compound & space group & case & theory & remark & result \\
\hline
CeAg3As2 & P-3m1 & - & HSE06 & doubtful: it includes the strain energy of another functional's geometry & heat of formation -0.69 eV/atom \\
La$_{6}$IrO$_{12}$ & R$\bar{3}$, rhombohedral & +3% biaxial strain in the (0001) plane & revPBE0 & - & absorption edge at α = 10 μm⁻¹ 3.432 eV; reflectance R at λ = 589 nm 13.86 %; refractive index at 589 nm 2.186; k at 589 nm 0.000; refractive index at 193 nm 2.459; k at 193 nm 0.166 \\
Ti7Mo & P4/mmm & - & r²SCAN+SOC & - & D(E) averaged from about 0.2 eV below to about 0.2 eV above E$_{F}$ 1.817 states/eV per atom \\
HfPd$_{2}$Co & P4/mmm, tetragonal & - & MS2 & - & mean atomic volume 14.6 Å³/atom \\
ScPtCuZn & F$\bar{4}$3m, cubic & - & r2SCAN & - & density 10.03 g cm⁻³; mean nearest-neighbor separation 2.707 Å; lattice parameter a 6.253 Å; mean Zn-site bond distance (CN = 8) 2.707 Å \\
Na$_{2}$CdBr$_{4}$ & Cmmm, orthorhombic & - & PBEsol & - & m$_{e}$* 0.36 m_e \\
MnIn$_{2}$SnO$_{6}$ & R3, rhombohedral & - & r2SCAN & - & mean atomic volume 12.4 Å³/atom \\
Ni$_{3}$CuO & Pm$\bar{3}$m, cubic & - & LDA & - & mean atomic volume 9.9 Å³/atom \\
Tl$_{2}$Ni$_{3}$Se$_{4}$ & Fmmm, orthorhombic & +1.2% shear strain between [010] and [100] & HSE06 & - & calculated energy band gap 0.94 eV \\
Y$_{2}$Mn$_{3}$FeSi$_{4}$ & P$\bar{4}$m2, tetragonal & +3% shear strain between [001] and [110] & PBEsol & - & magnetization M 0.60 Bohr magnetons per atom \\
TiMoCo$_{3}$Al$_{3}$ & P$\bar{4}$m2, tetragonal & - & PBEsol & - & lattice parameter a 3.549 Å; c-axis length 8.084 Å; density 6.548 g cm⁻³; mean nearest-neighbor separation 2.510 Å \\
ScGa$_{2}$AlN$_{4}$ & Pm, monoclinic & +6.75% shear strain between [100] and [010] & LDA & doubtful & reciprocal of the direction-averaged inverse hole effective mass 0.760 m_e \\